At the HSE06 level, Au_Pt in free-standing monolayer 1T-PtSe₂ (remark: a hybrid suits the metal reservoir poorly; a lower bound, as the guest's own compounds aren't counted; not checked against measurements) shows an E^f(q = 0) at the Pt-rich limit, Au chemical potential set by bulk fcc Au of 2.36 eV and an E^f(q = 0) at the Se-rich limit, Au chemical potential set by bulk fcc Au of 0.81 eV. At the r²SCAN level, H_i point defect near the interface of a-Al₂O₃ on a-InGaZnO₄ (5.2 Å from interface 2 in a-Al₂O₃, bonded to 1 O for q = +1 and to 3 Al for q = -1) (remark: one site in one model; a metastable level in HSE06; its depth differs with its charge; the same calculation in HSE06 missed its lab check) shows an ε(0/-1) − E_VBM, a-InGaZnO₄ of 1.36 eV. According to optB88-vdW//rev-vdW-DF2, the reaction BH* → B* + H* on Mo(321) (remark: the same calculation in rev-vdW-DF2 missed its lab check) has an intrinsic activation energy of the surface step, from the adsorbed reactant of 0.42 eV. At the RPBE//rev-vdW-DF2 level, TaNF₂* → TaNF* + F* on the N-terminated ε-TaN(101̄1) surface shows an intrinsic activation energy of the surface step, from the adsorbed reactant of 0.57 eV. According to r2SCAN + one-dimensional multiphonon theory with HSE06 coupling, a vacancy of O next to interstitial H in InGaZnO4 (P2/m) (with its cations ordered, on the O site with 3 In + 1 Zn neighbours at a mean 2.12 Å, net spin 1 μB at charge +2 and 0 μB at charge +1, in a metastable form at charge +1) (remark: one charge is never the lowest (negative U); the pair isn't bound at some charges; one vibration describes it poorly; from an extrapolated curve; such values missed their lab check badly, and real capture can be far faster) has a direct multiphonon hole capture cross-section at 300 K, charge state +1 of 3.4e-20 cm². According to r2SCAN + a Boltzmann size-effect model, hexagonal pentatitanium trisilicide ((101̄1) single crystal, in-plane transport perpendicular to [1̄21̄0], fully diffuse surface scattering (p = 0)) (remark: not checked against measurements; its bulk resistivity comes from a calculation that missed its lab check) has a ρ_film (5 nm, 295 K) of 76.1 μΩ cm, a ρ_film (10 nm, 295 K) of 62.2 μΩ cm and a ρ_film (20 nm, 295 K) of 55.2 μΩ cm. At the r2SCAN ΔSCF on r2SCAN+rVV10 geometries level, an O atom (in H3HfO3; bonded to H and Hf; accepting an H bond from O; one of 3 alike) of the adsorbed product of the step O-HfCl(OH)2* + H2O → O-Hf(OH)3* + HCl (earlier: HfCl4 binds at O-H and loses Cl as HCl, then H2O replaces the grafted group's Cl with OH, releasing HCl (twice)) on α-cristobalite SiO₂(101) slab with single (Q3) silanols at a coverage of 4.9 nm⁻² (areal coverage of 0.61 per square nanometer) (remark: its lab check passed, but had no case like this; the product may have lower forms) shows a BE(O 1s) relative to E_vac of the surface prior to adsorption (single-line experimental calibration) of 537.72 eV, an O 1s core-level shift with respect to the substrate line of -0.25 eV, a ΔBE_initial(O 1s) vs. substrate peak of -0.27 eV and a screening component of the substrate-referenced oxygen 1s binding-energy shift of 0.02 eV. At the B3LYP-D4/C-PCM with no outer waters level, [TeF₅]− in water (distorted square-based pyramid, 2S+1 = 1) shows a ZPE of 22.5 kJ mol⁻¹ and a Te coordination number of 5. At the r²SCAN level, an In atom (bonded to 6 O; 2.66 Å from the defect) at interstitial H (charge +1; as a hydroxyl; nearest metals Zn at 2.3 Å, Zn at 2.3 Å, Zn at 2.5 Å, In at 2.6 Å and In at 2.7 Å) in amorphous In-Ga-Zn oxide (In:Ga:Zn = 3:1:2) (remark: such values missed their lab check, which had only other elements; a learned potential made the glass) shows a ¹¹⁵In quadrupolar coupling constant C_Q of -116 MHz and a ηQ of 0.67. At the scalar-relativistic r2SCAN level, an isolated pair of neutral Cd and La atoms (lowest electronic state found, head-on collision, by centre-of-mass energy) (remark: not checked against measurements) shows a minimum approach distance at an energy of 300 eV of 0.989 Å, a minimum approach distance at an energy of 1000 eV of 0.731 Å and a minimum approach distance at an energy of 3000 eV of 0.529 Å. According to harmonic transition-state theory on r2SCAN+rVV10//rev-vdW-DF2, loss of one H atom from adsorbed CH₂NH to the surface, forming CH₂N* and H*, on Si-terminated TaSi₂(101̄2) (remark: the same calculation in rev-vdW-DF2 missed its lab check on barriers; the surface itself rearranges) has a 200 °C forward rate constant, log10(k/s⁻¹) of 4.5, a 300 °C forward rate constant, log10(k/s⁻¹) of 6.0, a 400 °C forward rate constant, log10(k/s⁻¹) of 7.1, a 300 °C reverse rate constant per site at unit coverages, log10(k/s⁻¹) of 2.8 and a log10 of the fraction of gas-phase collisions with the surface that lead to reaction at 300 °C of 0.0. At the rev-vdW-DF2 level, the band of the bend of CH bonded to two C and Ru (mixed with the skeletal bend at CH bonded to two C and Ru; the 5th highest in wavenumber of 7 such; one mode per cell) at the reacting site after the step aniline → NHPh* + H* (aniline dissociates at a bond to H) on bare Ru(0001) (1.0 nm² cell) (remark: not checked against measurements; the product may have lower forms) shows an IIR per cell (E ⊥ surface) of 0.2 km/mol. At the CCSD(T)//ωB97X-D3(BJ) level, gas-phase negative ion formation via e⁻ + RuF₂Cl → RuFCl + F⁻ (remark: not checked against measurements) shows an Eth (thermochemical, 0 K) of -0.02 eV. At the a collision-limit estimate on ωB97M-V//PBE0-D3(BJ) level, the gas-phase reaction Zr(nBu)Cl3 → ZrCl3 + nBu (remark: not checked against measurements) shows a log₁₀ of the upper-bound high-pressure-limit rate coefficient in s⁻¹ at 200 °C of -11.5, a log₁₀ of the upper-bound high-pressure-limit rate coefficient in s⁻¹ at 300 °C of -6.0 and a log₁₀ of the upper-bound high-pressure-limit rate coefficient in s⁻¹ at 400 °C of -2.3. According to r2SCAN+rVV10, a free-standing (001) slab of polar orthorhombic (Pca21) HfO₂ with 6 cation layers (bare slab, polar direction along c, face labels follow the polarization of the bulk-truncated structure) (remark: not checked against measurements; the film left that phase as it relaxed, and what it became depends on the search) has a surface excess energy per unit area relative to the parent crystal, averaged over both sides of 1.891 J/m^2, an E_rel (reference: bulk monoclinic P21/c) of 560.1 meV per cation and a vacuum level step across the film (positive-polarization side minus negative-polarization side) of 0.00 eV. At the HSE06 level, hydrogen in an interstitial position neighboring hydrogen in an interstitial position in magnesium oxide (Fm3̄m) (most favourable atomic arrangement for each defect charge) (remark: the pair may not be bound; not checked against measurements) shows a (0/-2) charge transition level above the VBM of 6.06 eV, a shift per unit pressure of the (0/-2) defect level measured from the valence band edge, ET − EV of 33 meV/GPa and a pressure coefficient of EC − ε(0/-2) of 32 meV/GPa.